Computed values

Formula  Case  Theory  Remark  Result
free-standing HfO2 slab (parent phase: polar orthorhombic Pca21, orientation: (101), cation layers: 8)  polar c axis, coverage of 1 HF per 36 Å² on each face  HSE06 on r2SCAN+rVV10 geometries  not checked against measurements; sensitive to the arrangement of H; the k-mesh can miss a band edge  ionisation energy (polarization's positive face) 6.25 eV; ionisation energy (polarization's negative face) 9.03 eV; electron affinity (polarization's positive face) 1.93 eV; electron affinity (polarization's negative face) 4.71 eV; theoretical band gap (counting any surface states) 4.32 eV
freestanding Hf0.5Zr0.5O2 membrane with (100) faces and 6 cation layers, derived from the monoclinic P21/c polymorph  interleaved Hf and Zr planes, top and bottom surfaces each with 2 HCl adsorbed per 27 Å² cell  one-shot HSE06 on r2SCAN+rVV10 orbitals and geometries  not checked against measurements; sensitive to the arrangement of H; the k-mesh can miss a band edge  ionisation energy (mean of both faces) 8.61 eV; electron affinity (mean of both faces) 3.78 eV; theoretical band gap (counting any surface states) 4.83 eV
free-standing ZrO2 slab (parent phase: polar orthorhombic Pca21, orientation: (101), cation layers: 12)  polarization along c, per 37 Å² cell: 3 H2O on each side, 1 H⁺ removed from the positive side and added to the negative side  one-shot HSE06 on r2SCAN+rVV10 orbitals and geometries  this method missed its lab check; sensitive to the arrangement of H; the k-mesh can miss a band edge  ionisation energy (from the bulk band edge, polarization's positive face) 6.27 eV; ionisation energy (from the bulk band edge, polarization's negative face) 6.12 eV